Simulation summary

r²SCAN predicts that the F-43m InP host with carbon incorporated at 3.7% of the phosphorus lattice positions (7.3×10²⁰ cm⁻³) (ordered doping with neutral centers, lattice parameters constrained to undoped r2SCAN+rVV10 values, excluding spin-orbit coupling) (remark: not checked against measurements) has an E<sub>V</sub> − E<sub>F</sub> of 0.187 eV and an E<sub>C</sub> − E<sub>F</sub> of 1.124 eV.